Calculated properties

We ran RPBE on r2SCAN geometries on vacancy-mediated cobalt diffusion in tetragonal WSi2 [I4/mmm] (replacing silicon, with a silicon-site vacancy as its partner) (remark: the same calculation in r2SCAN missed its lab check; may not be converged with the cell's size; the lone guest isn't fully relaxed) and found that its diffusion activation energy at constant vacancy concentration is 0.41 eV. When vacancy-mediated cobalt diffusion in tetragonal TiAlN2 [I41/amd] (ordered alloy, substitutional on the N site, paired with a N vacancy) is calculated with RPBE on r2SCAN geometries (remark: the same calculation in r2SCAN missed its lab check; a lower path may be missing), the diffusion activation energy at constant vacancy concentration is 2.13 eV. When vacancy-mediated copper diffusion in hexagonal Ti2AlC [P63/mmc] (replacing aluminum, with an aluminum-site vacancy as its partner) is calculated with optB86b-vdW on r2SCAN geometries (remark: the same calculation in r2SCAN missed its lab check), the diffusion activation energy at constant vacancy concentration is 0.74 eV. When vacancy-mediated silver diffusion in tetragonal MoSi2 [I4/mmm] (replacing molybdenum, with a molybdenum-site vacancy as its partner) is calculated with optB86b-vdW on r2SCAN geometries (remark: the same calculation in r2SCAN missed its lab check; may not be converged with the cell's size; an upper bound), the diffusion activation energy at constant vacancy concentration is 5.72 eV. When vacancy-mediated aluminum diffusion in cubic ZrN [Fm-3m] (replacing zirconium, with a zirconium-site vacancy as its partner) is calculated with DFT (r2SCAN) (remark: this method missed its lab check), the diffusion activation energy at constant vacancy concentration is 3.72 eV. When vacancy-mediated titanium diffusion in tetragonal CuAl2 [I4/mcm] (replacing aluminum, with an aluminum-site vacancy as its partner) is calculated with optB86b-vdW on r2SCAN geometries (remark: the same calculation in r2SCAN missed its lab check), the diffusion activation energy at constant vacancy concentration is 0.59 eV. When vacancy-mediated copper diffusion in cubic NbC [Fm-3m] (replacing carbon, with a carbon-site vacancy as its partner) is calculated with PBEsol on r2SCAN geometries (remark: the same calculation in r2SCAN missed its lab check; the ideal crystal is unstable in this method), the diffusion activation energy at constant vacancy concentration is 2.75 eV. When vacancy-mediated palladium diffusion in cubic NiAl [Pm-3m] (replacing aluminum, with an aluminum-site vacancy as its partner) is calculated with RPBE on r2SCAN geometries (remark: the same calculation in r2SCAN missed its lab check; an upper bound), the diffusion activation energy at constant vacancy concentration is 1.72 eV. When vacancy-mediated nickel diffusion in cubic TaC [Fm-3m] (replacing carbon, with a carbon-site vacancy as its partner) is calculated with PBEsol on r2SCAN geometries (remark: the same calculation in r2SCAN missed its lab check), the diffusion activation energy at constant vacancy concentration is 2.70 eV. When vacancy-mediated nickel diffusion in orthorhombic TiSi2 [Fddd] (Si-site substitutional–vacancy pair, vacancy also on the Si site, a shortest and c longest axis) is calculated with RPBE on r2SCAN geometries (remark: the same calculation in r2SCAN missed its lab check), the diffusion activation energy at constant vacancy concentration is 0.39 eV. When Co migration by the vacancy mechanism in HfN [Fm-3m] (on N's site, paired with a vacancy of N) is calculated with optB86b-vdW on r2SCAN geometries (remark: the same calculation in r2SCAN missed its lab check), the diffusion activation energy at constant vacancy concentration is 2.86 eV. When W migration by the vacancy mechanism in Ta2N [P-31m] (on Ta's site, paired with a vacancy of Ta) is calculated with RPBE on r2SCAN geometries (remark: the same calculation in r2SCAN missed its lab check), the diffusion activation energy at constant vacancy concentration is 3.30 eV. We ran optB86b-vdW on r2SCAN geometries on Si migration by the vacancy mechanism in W2C [P-31m] (on W's site, paired with a vacancy of W) (remark: the same calculation in r2SCAN missed its lab check) and found that its diffusion activation energy at constant vacancy concentration is 1.78 eV. We ran PBEsol on r2SCAN geometries on Co migration by the vacancy mechanism in TiN [Fm-3m] (on Ti's site, paired with a vacancy of Ti) (remark: the same calculation in r2SCAN missed its lab check) and found that its diffusion activation energy at constant vacancy concentration is 3.07 eV. We ran RPBE on r2SCAN geometries on vacancy-mediated copper diffusion in tetragonal IrO2 [P42/mnm] (replacing iridium, with an iridium-site vacancy as its partner) (remark: the same calculation in r2SCAN missed its lab check; a structure wasn't relaxed in its final electronic state) and found that its diffusion activation energy at constant vacancy concentration is 3.96 eV. When vacancy-mediated silver diffusion in orthorhombic NiSi [Pnma] (substitutional on the Si site, paired with a Si vacancy, b < a < c setting) is calculated with PBEsol on r2SCAN geometries (remark: the same calculation in r2SCAN missed its lab check; an upper bound), the diffusion activation energy at constant vacancy concentration is 1.37 eV. When vacancy-mediated germanium diffusion in cubic RuAl [Pm-3m] (replacing aluminum, with an aluminum-site vacancy as its partner) is calculated with DFT (r2SCAN) (remark: this method missed its lab check; a structure wasn't relaxed in its final electronic state; an upper bound; the vacancy wasn't relaxed in its final electronic state), the diffusion activation energy at constant vacancy concentration is 3.23 eV. When Mg migration by the vacancy mechanism in Al3Sc [Pm-3m] (on Al's site, paired with a vacancy of Al) is calculated with optB86b-vdW on r2SCAN geometries (remark: the same calculation in r2SCAN missed its lab check), the diffusion activation energy at constant vacancy concentration is 0.99 eV. We ran DFT (r2SCAN) on vacancy-mediated tungsten diffusion in orthorhombic Mo2C [Pbcn] (substituting for Mo, with an Mo vacancy partner, cell setting a < c < b) (remark: this method missed its lab check) and found that its diffusion activation energy at constant vacancy concentration is 2.65 eV. When Ta migration by the vacancy mechanism in TiAl3 [I4/mmm] (on Al's site, paired with a vacancy of Al) is calculated with optB86b-vdW on r2SCAN geometries (remark: the same calculation in r2SCAN missed its lab check; a lower, disordered structure isn't counted; an upper bound), the diffusion activation energy at constant vacancy concentration is 0.94 eV. We ran DFT (r2SCAN) on Ag migration by the vacancy mechanism in TiB2 [P6/mmm] (on Ti's site, paired with a vacancy of Ti) (remark: this method missed its lab check; may not be converged with the cell's size) and found that its diffusion activation energy at constant vacancy concentration is 5.07 eV. When vacancy-mediated ruthenium diffusion in tetragonal Ti2N [P42/mnm] (replacing titanium, with a titanium-site vacancy as its partner) is calculated with optB86b-vdW on r2SCAN geometries (remark: the same calculation in r2SCAN missed its lab check), the diffusion activation energy at constant vacancy concentration is 2.28 eV. We ran PBEsol on r2SCAN geometries on vacancy-mediated tungsten diffusion in hexagonal TaSi2 [P6222] (replacing tantalum, with a tantalum-site vacancy as its partner) (remark: the same calculation in r2SCAN missed its lab check; a lower path may be missing) and found that its diffusion activation energy at constant vacancy concentration is 5.60 eV. We ran PBEsol on r2SCAN geometries on vacancy-mediated aluminum diffusion in cubic RuTi [Pm-3m] (replacing titanium, with a titanium-site vacancy as its partner) (remark: the same calculation in r2SCAN missed its lab check; an upper bound) and found that its diffusion activation energy at constant vacancy concentration is 2.92 eV. When vacancy-mediated platinum diffusion in hexagonal Ti5Si3 [P63/mcm] (replacing titanium, with a titanium-site vacancy as its partner) is calculated with DFT (r2SCAN) (remark: this method missed its lab check; a lower electronic state may exist), the diffusion activation energy at constant vacancy concentration is 2.31 eV. We ran PBEsol on r2SCAN geometries on vacancy-mediated aluminum diffusion in orthorhombic MoN [Pnma] (replacing molybdenum, paired with a molybdenum vacancy, with b < c < a) (remark: the same calculation in r2SCAN missed its lab check; the perfect host can distort, which makes this less sure; a structure wasn't relaxed in its final electronic state) and found that its diffusion activation energy at constant vacancy concentration is 2.70 eV. When vacancy-mediated copper diffusion in hexagonal HfB2 [P6/mmm] (replacing hafnium, with a hafnium-site vacancy as its partner) is calculated with optB86b-vdW on r2SCAN geometries (remark: the same calculation in r2SCAN missed its lab check; may not be converged with the cell's size; an upper bound), the diffusion activation energy at constant vacancy concentration is 4.59 eV. We ran optB86b-vdW on r2SCAN geometries on vacancy-mediated copper diffusion in hexagonal TaB2 [P6/mmm] (replacing tantalum, with a tantalum-site vacancy as its partner) (remark: the same calculation in r2SCAN missed its lab check) and found that its diffusion activation energy at constant vacancy concentration is 5.04 eV. When Ni migration by the vacancy mechanism in Nb2N [P-31m] (on Nb's site, paired with a vacancy of Nb) is calculated with optB86b-vdW on r2SCAN geometries (remark: the same calculation in r2SCAN missed its lab check), the diffusion activation energy at constant vacancy concentration is 2.49 eV. When vacancy-mediated cobalt diffusion in hexagonal TaN [P-6m2] (replacing tantalum, with a tantalum-site vacancy as its partner) is calculated with optB86b-vdW on r2SCAN geometries (remark: the same calculation in r2SCAN missed its lab check), the diffusion activation energy at constant vacancy concentration is 2.51 eV. We ran optB86b-vdW on r2SCAN geometries on vacancy-mediated molybdenum diffusion in tetragonal Ti2CN [I41/amd] (ordered alloy, substitutional on the Ti site, paired with a Ti vacancy) (remark: the same calculation in r2SCAN missed its lab check) and found that its diffusion activation energy at constant vacancy concentration is 4.30 eV.